Computed values

Calculations on the reaction 1/2 S2(g) → S(surface) on 4H polytype SiC(11-20), adsorbed S coverage 3.7 nm⁻² on the initially clean surface (in-plane supercell area: 1.07 nm2) with HSE06//r2SCAN+rVV10 (remark: r2SCAN+rVV10 missed its lab check on metals) yield an integral reaction energy at this coverage, averaged from zero coverage of -2.22 eV and an average ΔE of reaction over the coverage range from 0.9 per nm² to the present coverage of -2.30 eV.
With r2SCAN+rVV10, we obtain for the reaction 1/2 H2(g) → H(surface) on H-adsorbed Co(0001) (θ = 28.5 H/nm², initially adsorbate-free surface) (in-plane supercell area: 0.63 nm2) (remark: this method missed its lab check; a lower structure may exist) an integral reaction energy at this coverage, averaged from zero coverage of -0.29 eV and an average ΔE of reaction over the coverage range from 19.0 per nm² to the present coverage of 0.16 eV.
With RPBE//r2SCAN+rVV10, we obtain for the reaction S(g) → S(surface) on initially bare Rh(100), after adsorbing 3.5 S per nm² (1.15 nm² cell) (remark: r2SCAN+rVV10 missed its lab check) an integral reaction energy at this coverage, averaged from zero coverage of -5.44 eV.
Calculations on the reaction N(surface) + 3 HBr(g) → 3 Br(surface) + NH3(g) on β-Si3N4(10-10) slab, initially clean, following replacement of nitrogen by bromine (1.5 N nm⁻², 3 Br for each) (in-plane supercell area: 1.32 nm2) with rev-vdW-DF2//r2SCAN+rVV10 (remark: not checked against measurements; a rebuilt layer, which a real surface needn't reach) yield an integral reaction energy at this coverage, averaged from zero coverage of -5.24 eV and an average ΔE of reaction over the coverage range from 0.8 per nm² to the present coverage of -3.43 eV.
With RPBE//r2SCAN+rVV10, we obtain for the reaction F(g) → F(surface) on F-adsorbed Au(100) (θ = 0.7 F/nm², initially adsorbate-free surface) (in-plane supercell area: 1.34 nm2) (remark: r2SCAN+rVV10 missed its lab check) an integral reaction energy at this coverage, averaged from zero coverage of -2.59 eV.
Calculations on the reaction 1/2 O2(g) → O(surface) on initially bare ZrN(100), after adsorbing 14.3 O per nm² (0.84 nm² cell) with RPBE//r2SCAN+rVV10 (remark: not checked against measurements; a rebuilt layer, which a real surface needn't reach; the slab may be too thin) yield an integral reaction energy at this coverage, averaged from zero coverage of -3.23 eV and an average ΔE of reaction over the coverage range from 9.5 per nm² to the present coverage of -2.53 eV.
With r2SCAN+rVV10, we obtain for the reaction S(g) → S(surface) on rearranged form of bare C54-TiSi2(001), after adsorbing 15.3 S per nm² (in-plane supercell area: 1.57 nm2) (remark: not checked against measurements; a rebuilt layer, which a real surface needn't reach) an integral reaction energy at this coverage, averaged from zero coverage of -4.51 eV.
With RPBE//r2SCAN+rVV10, we obtain for the reaction O(g) → O(surface) on GaAs(110) slab, initially bare, with O surface coverage of 4.4 atoms per square nanometre (in-plane supercell area: 1.35 nm2) (remark: r2SCAN+rVV10 missed its lab check on metals; a rebuilt layer, which a real surface needn't reach) an integral reaction energy at this coverage, averaged from zero coverage of -5.05 eV.